DFT results

According to DFT-r2SCAN, F-covered fcc Cu(110), 8.3 F atoms nm⁻², random deposition followed by annealing (2 structures sampled and averaged, surface repeat unit of 108 Å²) has an average interfacial Cu-F bond length (added atoms to substrate) of 1.92 Å.